Computed values

Within r²SCAN+rVV10, the short-circuited Ru/wz-Al0.67Sc0.33N/Ru heterostructure with all layers (0001)-oriented (8 cation planes thick, ordered alloy with zigzag chains of the rarer cation, hcp Ru strained to fit the film, abrupt single-domain model, polarized from bottom to top, with one N moved from the film's outermost layer into the electrode at the top interface, one per 83 Å², neutral cell) (remark: not checked against measurements) is found to have a total-energy change for uptake of that nitrogen atom by the electrode of 3.16 eV, a number of electrons donated by the defect to the bottom electrode's own atoms (Bader analysis) of 0.06, an excess Bader electron count due to the defect, summed over the top electrode's own atoms of 0.40, a Bader partial charge of the migrated N of -0.98 e and a penetration of the moved N beyond the electrode's first metal layer of 0.59 Å.